{"formula": "amorphous In-Ga-Zn oxide (In:Ga:Zn = 2:1:3)", "case": "O atom (of a hydroxyl; neighbours Zn at 1.99 Å (which has 4 O), Zn at 2.13 Å (4 O), Zn at 2.16 Å (5 O); H at 0.987 Å; 0.99 Å from the defect) at interstitial H (charge +1; as a hydroxyl; nearest metals Zn at 2.3 Å, Zn at 2.5 Å, Zn at 2.5 Å, Zn at 2.6 Å and Ga at 2.8 Å)", "xc": "HSE06 ΔSCF on r2SCAN geometries", "remark": "a learned potential made the glass; without the cell's charged background, about 0.2 eV higher per unit of positive charge", "EB(O 1s) − ⟨EB(O 1s, defect-free film)⟩ [eV]": 1.47}
{"formula": "SiO2 film on (11-20)-oriented 4H-SiC", "case": "O atom (bonded to 3 Si at 1.75 to 1.85 Å; 4.2 Å from the defect's centre; 0.6 Å into the amorphous SiO2 from the interface) at an O vacancy (charge +2; 1.7 Å into the amorphous SiO2 from the interface) in a stack", "xc": "HSE06 ΔSCF", "remark": "atoms' shifts narrowly missed their lab check; one small model of the interface; a bond of the stack has broken", "EB(O 1s, with defect) − EB(O 1s, same atom without defect) [eV]": 2.56}
{"formula": "amorphous In-Ga-O with In:Ga = 1:2", "case": "O atom (neighbours Ga at 1.84 Å (which has 4 O), In at 2.10 Å (6 O), In at 2.16 Å (5 O); 2.51 Å from the defect) at interstitial H (charge -1; as H on metal; nearest metals In at 1.8 Å, In at 1.9 Å, Ga at 2.6 Å, Ga at 3.0 Å and Ga at 3.1 Å)", "xc": "HSE06 ΔSCF on r2SCAN geometries", "remark": "not checked against measurements; a learned potential made the glass; usually not the lowest form at this charge; includes a lasting rearrangement of the glass; without the cell's charged background, about 0.2 eV higher per unit of positive charge", "EB(O 1s) − ⟨EB(O 1s, defect-free film)⟩ [eV]": -0.33}
{"formula": "beta-Ga2O3", "sg": "C2/m", "case": "(Ca(Ga)–Ga(i)) defect complex, charge +2, on the Ga site with 4 O at 1.84 to 1.87 Å and the Ga site with 6 O at 1.94 to 2.07 Å, atom: O with 4 Ga at 1.88 to 2.22 Å and 1 Ca at 2.59 Å, 1.8 Å from the defect", "xc": "HSE06 ΔSCF on r2SCAN geometries", "remark": "such values missed their lab check", "O 1s XPS chemical shift vs. the equivalent site in the defect-free crystal [eV]": 1.32, "O 1s binding energy minus its site-averaged value in the defect-free lattice [eV]": 1.42}
{"formula": "a-InGaZnO (In:Ga:Zn = 2:3:1)", "case": "O atom (of a hydroxyl; neighbours Ga at 2.01 Å (which has 5 O), In at 2.18 Å (6 O), In at 2.38 Å (6 O); H at 0.972 Å; 0.97 Å from the defect) at interstitial H (charge +1; as a hydroxyl; nearest metals Ga at 2.5 Å, In at 2.6 Å, In at 2.8 Å, In at 2.8 Å and In at 3.1 Å)", "xc": "r2SCAN ΔSCF", "remark": "a learned potential made the glass; without the cell's charged background, about 0.2 eV higher per unit of positive charge", "EB(O 1s) − ⟨EB(O 1s, defect-free film)⟩ [eV]": 1.47}
{"formula": "a-InGaZnO (In:Ga:Zn = 1:2:1)", "case": "O atom (neighbours Ga at 1.81 Å (which has 4 O), Zn at 1.83 Å (3 O), Zn at 1.96 Å (4 O); 2.87 Å from the defect) at an O vacancy (charge +2; the missing O was bonded to 1 In, 1 Ga and 1 Zn; nearest metals Zn at 2.4 Å, Ga at 2.8 Å, In at 2.9 Å, Ga at 3.1 Å and Ga at 3.2 Å)", "xc": "HSE06 ΔSCF on r2SCAN geometries", "remark": "not checked against measurements; a learned potential made the glass; without the cell's charged background, about 0.2 eV higher per unit of positive charge", "EB(O 1s) − ⟨EB(O 1s, defect-free film)⟩ [eV]": 0.48}
{"formula": "hydroxylated hexagonal La2O3(0001), with 10.0 OH per nm²", "case": "surface O atom (bonded to 3 La, and to Al of the adsorbate; 0.7 Å below the adsorbate-free surface's top heavy atom) beside the adsorbed product of the step O-H* + AlMe2(OiPr) → O-AlMe(OiPr)* + CH4, coverage 0.83 per nm²", "xc": "HSE06 ΔSCF on r2SCAN+rVV10 geometries", "remark": "its lab check passed, but had no case like this; one of several forms of this termination; the surface is metastable, as it has a lower form; the substrate's O line converged slowly; the product may have lower forms; a little less sure, as it converged slowly", "oxygen 1s core-electron binding energy shift (ΔCEBE) from the same level in the substrate [eV]": 0.78}
{"formula": "a-InGaZnO (In:Ga:Zn = 5:1:6)", "case": "O atom (neighbours Ga at 1.85 Å (which has 4 O), Zn at 2.10 Å (4 O), Zn at 2.11 Å (4 O), In at 2.48 Å (6 O); 1.64 Å from the defect) at an O vacancy (charge +2; the missing O was bonded to 1 In, 1 Ga and 2 Zn; nearest metals Zn at 1.9 Å, Zn at 2.2 Å, Ga at 2.4 Å, In at 2.6 Å and Zn at 3.1 Å)", "xc": "r2SCAN ΔSCF", "remark": "not checked against measurements; a learned potential made the glass; without the cell's charged background, about 0.2 eV higher per unit of positive charge", "EB(O 1s) − ⟨EB(O 1s, defect-free film)⟩ [eV]": 0.64}
{"formula": "amorphous In-Ga-O with In:Ga = 3:1", "case": "O atom (neighbours Ga at 1.85 Å (which has 4 O), In at 2.16 Å (5 O), In at 2.24 Å (3 O); 3.08 Å from the defect) at an O vacancy (charge 0; the missing O was bonded to 3 In; nearest metals In at 1.6 Å, In at 2.2 Å, In at 2.6 Å, In at 2.8 Å and Ga at 3.0 Å)", "xc": "HSE06 ΔSCF on r2SCAN geometries", "remark": "not checked against measurements; a learned potential made the glass", "EB(O 1s) − ⟨EB(O 1s, defect-free film)⟩ [eV]": 0.15}
{"formula": "W(110)-(2×1)-O (θ = 1/2, 3-fold hollow sites)", "case": "O atom (in CH3O; bonded to C, and to 3 W of the surface) of the adsorbed product of the step MeOH → OMe* + H* (MeOH dissociates at a bond to H), areal coverage of 0.88 per square nanometer", "xc": "r2SCAN ΔSCF on r2SCAN+rVV10 geometries", "remark": "not checked against measurements; the product may have lower forms", "core-level O 1s binding-energy shift (relative to O bonded to H and C in gaseous MeOH, after adding the adsorbate-free surface's work function) [eV]": -1.74, "initial-state part of the O 1s shift (relative to O bonded to H and C in gaseous MeOH, after adding the adsorbate-free surface's work function) [eV]": 2.74, "final-state (screening) part of the O 1s shift (relative to O bonded to H and C in gaseous MeOH, after adding the adsorbate-free surface's work function) [eV]": -4.48}
{"formula": "monoclinic HfO2", "sg": "P21/c", "case": "Ti on Hf's site next to Zr on Hf's site, charge 0, atom: O with 1 Ti at 1.92 Å, 1 Zr at 2.09 Å and 1 Hf at 2.16 Å, 1.9 Å from the defect", "xc": "HSE06 ΔSCF on r2SCAN geometries", "remark": "such values missed their lab check", "O 1s XPS chemical shift vs. the equivalent site in the defect-free crystal [eV]": -0.02, "O 1s binding energy minus its site-averaged value in the defect-free lattice [eV]": -0.28}
{"formula": "amorphous In-Zn-O with In:Zn = 1:3", "case": "O atom (neighbours Zn at 2.00 Å (which has 3 O), Zn at 2.04 Å (4 O), In at 2.12 Å (5 O), In at 2.17 Å (6 O); 2.07 Å from the defect) at an O vacancy holding one H (charge +1; as H on metal; the missing O was bonded to 3 In and 1 Zn; nearest metals In at 2.0 Å, In at 2.3 Å, Zn at 2.6 Å, In at 2.7 Å and In at 3.6 Å)", "xc": "HSE06 ΔSCF on r2SCAN geometries", "remark": "not checked against measurements; a learned potential made the glass; without the cell's charged background, about 0.2 eV higher per unit of positive charge", "EB(O 1s) − ⟨EB(O 1s, defect-free film)⟩ [eV]": 0.27}
{"formula": "ZrO2 on Al2O3 (both amorphous)", "case": "O atom (bonded to 3 Al at 1.73 to 1.87 Å; 2.7 Å from the defect's centre; 5.7 Å into the amorphous Al2O3 from the interface) at an O vacancy (charge 0; 4.2 Å into the amorphous Al2O3 from the interface) in a stack", "xc": "HSE06 ΔSCF", "remark": "atoms' shifts narrowly missed their lab check; one small model of the interface; includes this model's interface dipole", "ΔBE(O 1s) vs. the interior mean of defect-free amorphous ZrO2 [eV]": 0.64}
{"formula": "amorphous HfO2 on amorphous InGaZn4O7", "case": "O atom (bonded to 1 Ga at 1.85 Å, 1 Zn at 2.02 Å and 2 In at 2.25 to 2.27 Å; 2.3 Å from the defect's centre; 3.2 Å into the amorphous InGaZn4O7 from the interface) at a Zn vacancy with added H (charge -1; 1.4 Å into the amorphous InGaZn4O7 from the interface) in a stack", "xc": "HSE06 ΔSCF", "remark": "atoms' shifts narrowly missed their lab check; one small model of the interface; includes a wider rearrangement of the stack; the passivant doesn't stay bonded at the defect", "ΔBE(O 1s) vs. the interior mean of defect-free amorphous InGaZn4O7 [eV]": 0.10}
{"formula": "monoclinic HfO2(001)/amorphous SiO2 stack", "case": "O atom (bonded to 3 Hf at 2.02 to 2.22 Å; 2.2 Å from the defect's centre; 3.1 Å into the monoclinic HfO2 from the interface) at an O vacancy (charge +2; 2.5 Å into the monoclinic HfO2 from the interface) in a stack", "xc": "PBEsol ΔSCF on HSE06 geometries", "remark": "atoms' shifts narrowly missed their lab check; one small model of the interface", "O 1s core-level shift relative to the mean binding energy inside the defect-free monoclinic HfO2 [eV]": 0.61, "O 1s binding energy shift due to initial-state effects, taking as reference the mean line inside the defect-free monoclinic HfO2 layer [eV]": 0.56, "final-state binding-energy shift ΔE_final of O 1s w.r.t. the interior average of pristine monoclinic-phase HfO2 [eV]": 0.05}
{"formula": "(111) facet of Y2O3 in the bixbyite structure, hydroxylated to 3.1 bridging OH per nm²", "case": "O atom (in C2F3O2; bonded to C, and to Y of the surface) of the adsorbed product of the step OH* + CF3COOH → O2CCF3* + H2O, areal coverage of 0.52 per square nanometer", "xc": "HSE06 ΔSCF on r2SCAN+rVV10 geometries", "remark": "not checked against measurements; the product may have lower forms; less sure, as electrons probably drifted into a level that the hole pulls down", "O 1s binding energy shift relative to O bonded to C in gas-phase CF3COOH [eV]": -2.99}
{"formula": "α-Al2O3", "sg": "R-3c", "case": "La on Al's site next to interstitial Cu, charge +1, atom: O with 3 Al at 1.81 to 1.86 Å and 1 La at 2.54 Å, 2.5 Å from the defect", "xc": "PBEsol ΔSCF on r2SCAN geometries", "remark": "such values missed their lab check", "EB(O 1s) − EB(O 1s, perfect crystal) [eV]": 0.11}
{"formula": "Al2O3 on InGa3Zn2O8 (both amorphous)", "case": "O atom (bonded to 3 Al at 1.78 to 1.95 Å and 1 Zn at 2.01 Å; 1.1 Å into the amorphous Al2O3 from the interface) in a stack", "xc": "PBEsol ΔSCF on HSE06 geometries", "remark": "atoms' shifts narrowly missed their lab check; one small model of the interface", "O 1s binding energy shift relative to the average inside the amorphous Al2O3 [eV]": 0.43, "initial-state shift ΔEB of the O 1s level relative to its mean in the interior of the amorphous Al2O3 [eV]": 0.62, "final-state screening component of the O 1s XPS shift from the mean line in the bulk-like region of the amorphous Al2O3 [eV]": -0.19}
{"formula": "SiO2/Si(110) interface", "case": "O atom (bonded to 2 Si at 1.61 to 1.65 Å with an angle of 152°; 3.4 Å from the defect's centre; 0.4 Å into the amorphous SiO2 from the interface) at interstitial O (charge 0; 0.7 Å into the Si from the interface) in a stack", "xc": "r2SCAN ΔSCF on HSE06 geometries", "remark": "atoms' shifts narrowly missed their lab check; one small model of the interface", "EB(O 1s, with defect) − EB(O 1s, same atom without defect) [eV]": -0.06}
{"formula": "amorphous In-Zn-O with In:Zn = 5:1", "case": "O atom (neighbours In at 2.11 Å (which has 5 O), In at 2.25 Å (6 O), In at 2.30 Å (5 O), In at 2.34 Å (6 O); 2.25 Å from the defect) at an O vacancy (charge +2; the missing O was bonded to 4 In; nearest metals In at 2.3 Å, In at 2.7 Å, In at 2.7 Å, In at 2.8 Å and In at 3.4 Å)", "xc": "LAK ΔSCF on r2SCAN geometries", "remark": "not checked against measurements; a learned potential made the glass; without the cell's charged background, about 0.2 eV higher per unit of positive charge", "EB(O 1s) − ⟨EB(O 1s, defect-free film)⟩ [eV]": 0.97}
{"formula": "HfO2 on Si(110) with an interfacial SiO2 layer", "case": "O atom (bonded to 4 Hf at 2.15 to 2.27 Å; 2.5 Å from the defect's centre; 1.3 Å into the amorphous HfO2 from the SiO2/HfO2 interface nearest the channel's upper face) at an O vacancy (charge 0; 1.0 Å into the amorphous SiO2 from the SiO2/HfO2 interface nearest the channel's upper face) in a stack", "xc": "PBEsol ΔSCF on HSE06 geometries", "remark": "atoms' shifts narrowly missed their lab check; one small model of the interface", "EB(O 1s, with defect) − EB(O 1s, same atom without defect) [eV]": 0.07, "initial-state term of ΔEB(O 1s) relative to the same atom in the defect-free model [eV]": 0.16, "final-state (screening) contribution to the O 1s binding energy shift relative to the same atom in the defect-free structure [eV]": -0.09}
{"formula": "TiN(001)/m-ZrO2(010)/TiN(001) stack with 5.5 extra O atoms per nm²", "case": "O atom (bonded to 1 Ti at 1.95 Å and 2 Zr at 1.99 to 2.49 Å; 2.8 Å from the defect's centre; 2.0 Å into the monoclinic ZrO2(010) from the electrode's outer plane) at F on N's site (in the electrode's outer plane) in a stack", "xc": "PBEsol ΔSCF on r2SCAN geometries", "remark": "atoms' shifts narrowly missed their lab check; one small model of the interface; the shift's zero is unsure by a few tenths of an eV", "BE(O 1s) − mean BE(O 1s in defect-free monoclinic ZrO2(010), 3–5.5 Å from the metal) [eV]": -0.80, "frozen-orbital (initial-state) contribution to the O 1s BE shift relative to the mean line of defect-free monoclinic ZrO2(010) at 3–5.5 Å from the metal [eV]": -0.32, "O 1s final-state shift relative to the mean line of defect-free monoclinic ZrO2(010) between 3 and 5.5 Å from the metal [eV]": -0.48}
{"formula": "metal-insulator-metal stack (monoclinic HfO2(010), Mo(110) electrodes, O excess of 5.6 atoms/nm²)", "case": "O atom (bonded to 1 Hf at 1.97 Å and 2 Mo at 1.98 to 2.08 Å; 3.0 Å from the defect's centre; 1.3 Å outside the electrode's outer plane) at interstitial O (3.8 Å into the monoclinic HfO2(010) from the electrode's outer plane) in a stack", "xc": "LAK ΔSCF on r2SCAN geometries", "remark": "atoms' shifts narrowly missed their lab check; one small model of the interface; includes a wider rearrangement of the stack; atoms move off their sites", "EB(O 1s, with defect) − EB(O 1s, same atom without defect) [eV]": -0.45}
{"formula": "a-InGaZnO (In:Ga:Zn = 1:3:6)", "case": "O atom (neighbours Ga at 1.84 Å (which has 4 O), Zn at 1.91 Å (4 O), Zn at 1.96 Å (4 O); 3.57 Å from the defect) at an O vacancy holding one H (charge -1; as H on metal; the missing O was bonded to 2 Ga and 1 Zn; nearest metals Ga at 1.7 Å, Zn at 1.9 Å, Ga at 2.5 Å, Zn at 3.2 Å and Ga at 3.3 Å)", "xc": "r2SCAN ΔSCF", "remark": "not checked against measurements; a learned potential made the glass; it may ionize in a larger cell; metals trap two of the electrons, and in HSE06 such forms are almost never as stable as charge +1; without the cell's charged background, about 0.2 eV higher per unit of positive charge", "EB(O 1s) − ⟨EB(O 1s, defect-free film)⟩ [eV]": -0.69}